Calculated properties

Within r²SCAN, NbPd<sub>12</sub>Zn<sub>3</sub> (P4/mmm) is found to have an interband contribution to ε<sub>2</sub> at 3 eV of 16 and an interband contribution to ε<sub>2</sub> at 5 eV of 5.7.
Ni<sub>8</sub>PtGe<sub>2</sub> (Immm) was studied in r²SCAN, where its saturation magnetic polarisation J<sub>s</sub> equals 0.047 T and its DOS spin polarization at E<sub>F</sub> equals -13 %.